Calculated properties

r²SCAN+rVV10 predicts that KNaOsCl6 (space group P312) has a net magnetic moment μ of 0.00 μB/atom. r²SCAN+rVV10 gives PdP2S6 (space group C2) an effective mass of electrons in the layer plane of 0.73 m_e, an electron density-of-states effective mass of 1.5 m_e, a N$_{c}$ at 300 K of 4.8e+19 per cm³, an E$_{CB2}$ − E$_{CB1}$ of 0.31 eV, a m$_{h}$ of 1.5 m_e and an in-plane hole effective mass of 1.1 m_e. r²SCAN+rVV10 shifted to the HSE06 gap gives Cs2SrUSe4 (space group P2/m) a static index of refraction (electronic only) of 2.10, an ion-clamped dielectric constant of 4.43, a refractive index at 589 nm of 2.20, a long-wavelength refractive-index anisotropy of 0.103, a refractive-index anisotropy at 589 nm of 0.153 and a direct-transition absorption onset at α = 1 × 10⁴ cm⁻¹ of 2.96 eV. r²SCAN shifted to the HSE06 gap predicts that AlCaPO (space group Pmc2$_{1}$, orthorhombic) has a direct-transition absorption onset at α = 1 × 10⁴ cm⁻¹ of 3.29 eV, a calculated energy difference ΔE (absorption onset minus band gap) of 0.35 eV, a direct-transition absorption onset at α = 10 × 10⁴ cm⁻¹ of 3.80 eV, a direct optical absorption coefficient α at λ = 589 nm of 0.00 per μm and an ideal solar conversion efficiency of a 0.5 micron thick PV cell without phonon-assisted absorption of 2.0 %. r²SCAN+rVV10 predicts that Bi$_{2}$Zr$_{2}$Ba (space group I4/mmm, tetragonal) has a plasma frequency of 1.94 eV, a √⟨v_F²⟩ of 2.87 ×10⁵ m/s, a ρλ of 40.6 ×10⁻¹⁶ Ω m², a ħω_p,min of 1.52 eV, a largest principal plasma frequency of 2.12 eV and a ρ × λ (best axis) of 34.3 ×10⁻¹⁶ Ω m². r²SCAN predicts that La4Sn5Ge2 (space group P2/m) has a shear modulus of 31.2 GPa, a Young modulus of 80.0 GPa, a Poisson ratio (ν) of 0.28, a ρ$_{calc}$ of 6.84 g/cm^3, a bulk modulus of 60.8 GPa and a universal anisotropy index (5G_V/G$_{R}$ + K$_{V}$/K$_{R}$ − 6) of 0.43. r²SCAN gives LaRhIrAs2 (space group P4/nmm) a Rh-projected spin moment magnitude from a calculation with spin-orbit coupling of 0.38 μ_B. r²SCAN+rVV10 predicts that C17H14ClNO2 (space group P-1) has a hole effective mass at 19° from the normal to the ac plane of 17 m_e and an effective mass of holes at 17° to the a-axis of 44 m_e. r²SCAN gives CeBaN$_{2}$ (space group P6$_{3}$/mmc, hexagonal) an average Bader charge of Ba of 1.30 e, an average Bader charge of Ce of 2.00 e and an average Bader charge of N of -1.65 e. r²SCAN+rVV10 predicts that C$_{30}$H$_{26}$F$_{8}$N$_{4}$O$_{2}$ (space group P$\bar{1}$, triclinic) has a 2p orbital population per C atom (occupied states) of 2.7, a C 2p-band center vs. VBM (occupied states) of -5.04 eV, a 1s orbital population per H atom (occupied states) of 0.7, a H 1s-band center vs. VBM (occupied states) of -5.74 eV, a 2p orbital population per O atom (occupied states) of 4.8 and an O 2p-band center vs. VBM (occupied states) of -3.89 eV. r²SCAN predicts that Ga$_{2}$ZnMg$_{3}$Y$_{3}$ (space group P$\bar{6}$2m, hexagonal) has a 450 nm reflectance of 58 %, a 550 nm reflectance of 66 %, a 633 nm reflectance of 58 % and a 650 nm reflectance of 58 %. r²SCAN+rVV10 predicts that Y$_{2}$CeRb$_{3}$Te$_{6}$ (space group C2/m, monoclinic) has a μ$_{0M}$ of 0.026 T. r²SCAN gives FeCuZn (space group I4mm) an average Bader volume per Fe atom of 12.0 Å3, an average Bader volume per Cu atom of 12.4 Å3 and an average Bader volume per Zn atom of 12.4 Å3. r²SCAN+rVV10 gives BiLa$_{6}$As$_{2}$S$_{3}$ (space group C2/m, monoclinic) a barycentre of the filled part of the Bi 6p band referenced to the Fermi energy of -2.18 eV, a 4s orbital population per As atom (occupied states) of 1.5, a barycentre of the filled part of the As 4s band referenced to the Fermi energy of -10.48 eV, a 4p orbital population per As atom (occupied states) of 3.8, a barycentre of the filled part of the As 4p band referenced to the Fermi energy of -2.54 eV and a 3p orbital population per S atom (occupied states) of 4.6. r²SCAN+rVV10 gives Al$_{2}$La$_{2}$Se (space group R$\bar{3}$m, rhombohedral) a N_5d(E$_{F}$) of La in states/(eV·La atom) of 0.64, a N_4f(E$_{F}$) of La in states/(eV·La atom) of 0.11, a N_3p(E$_{F}$) of Al in states/(eV·Al atom) of 0.23 and a N_4p(E$_{F}$) of Se in states/(eV·Se atom) of 0.14. r²SCAN predicts that PtNi$_{2}$Mo (space group Pnma, orthorhombic) has a N_4d(E$_{F}$) of Mo in states/(eV·Mo atom) of 1.16, a N_3d(E$_{F}$) of Ni in states/(eV·Ni atom) of 0.59 and a N_5d(E$_{F}$) of Pt in states/(eV·Pt atom) of 0.39. r²SCAN+rVV10 gives Ca2InSbP (space group P21/m) an ε$_{2}$^inter(0.5 eV) of 16, an ε$_{2}$^inter(0.75 eV) of 19, an ε$_{2}$^inter(1 eV) of 19, an ε$_{2}$^inter(1.25 eV) of 14, an ε$_{2}$^inter(1.5 eV) of 11 and an ε$_{2}$^inter(2 eV) of 7.5. r²SCAN gives Ga$_{4}$AuRh$_{5}$ (space group P4/mmm, tetragonal) an average Bader volume per Rh atom of 15.9 Å3, an average Bader volume per Au atom of 17.8 Å3 and an average Bader volume per Ga atom of 10.6 Å3. r²SCAN predicts that ZnPO3F (space group P-1) has a 3d orbital population per Zn atom (occupied states) of 9.9, a Zn 3d-band center vs. VBM (occupied states) of -3.91 eV, a 3p orbital population per P atom (occupied states) of 1.0, a P 3p-band center vs. VBM (occupied states) of -5.41 eV, a 2p orbital population per O atom (occupied states) of 5.2 and an O 2p-band center vs. VBM (occupied states) of -3.03 eV. r²SCAN predicts that CaLaAuSi₃ (space group Fmmm) has a stiffness matrix element C$_{11}$ of 203 GPa, a stiffness matrix element C$_{12}$ of 38.4 GPa, a stiffness matrix element C$_{13}$ of 65.5 GPa, a stiffness matrix element C$_{22}$ of 123 GPa, a stiffness matrix element C$_{23}$ of 39.4 GPa and a stiffness matrix element C$_{33}$ of 199 GPa. r²SCAN+rVV10 predicts that Zn3AsI2Cl (space group Pm) has an average Bader charge of Zn of 0.75 e, an average Bader charge of As of -0.75 e, an average Bader charge of I of -0.42 e and an average Bader charge of Cl of -0.66 e. r²SCAN+U+rVV10 gives InCrI6 (space group C2) an average electron effective mass of 5.50 m_e. r²SCAN predicts that AgPt$_{5}$P (space group P4/mmm, tetragonal) has a lightness (L*) of 84, an a* of 1, a b* of 7 and a C* (CIELAB color) of 7. r²SCAN+rVV10 predicts that KNaIn2Br4 (space group P2/m) has an effective mass of electrons at an angle of 5° to [101] of 0.46 m_e, an electron m* (∥ b) of 0.72 m_e and an effective mass of electrons at an angle of 2° to [10$\bar{1}$] of 1.0 m_e. r²SCAN predicts that SrAgCsBr$_{4}$ (space group P2$_{1}$/m, monoclinic) has an E$_{g}$ (r2SCAN, no SOC) of 3.51 eV. r²SCAN gives AlNi$_{4}$Si (space group Pmc2$_{1}$, orthorhombic) an average Bader volume per Ni atom of 12.5 Å3, an average Bader volume per Al atom of 5.0 Å3 and an average Bader volume per Si atom of 10.6 Å3. r²SCAN+U predicts that LaFe4Cm3O12 (space group Pm) has a Fe-projected spin moment magnitude from a calculation with spin-orbit coupling of 3.92 μ_B, an absolute local spin moment on curium including SOC of 6.21 μ_B and a total spin mag. moment incl. SO coupling of 6.83 μB per formula unit. r²SCAN gives Na3PuO4 (space group Cmmm) a Pu-projected spin moment magnitude from a calculation with spin-orbit coupling of 2.48 μ_B. r²SCAN+U gives RbFeS$_{2}$O$_{8}$ (space group C2/m, monoclinic) an average Bader volume per Rb atom of 26.4 Å3, an average Bader volume per Fe atom of 7.5 Å3, an average Bader volume per S atom of 3.5 Å3 and an average Bader volume per O atom of 15.7 Å3. r²SCAN gives WScB$_{3}$ (space group Cmcm, orthorhombic) a heat of formation of -0.73 eV per atom. r²SCAN gives PdNa$_{3}$O$_{4}$ (space group P2/c, monoclinic) a heat of formation of -1.17 eV per atom. r²SCAN+rVV10 gives C16H12MnN2O4 (space group P-1) an average Bader volume per N atom of 14.1 Å3, an average Bader volume per H atom of 5.7 Å3, an average Bader volume per Mn atom of 10.2 Å3, an average Bader volume per C atom of 9.9 Å3 and an average Bader volume per O atom of 14.8 Å3.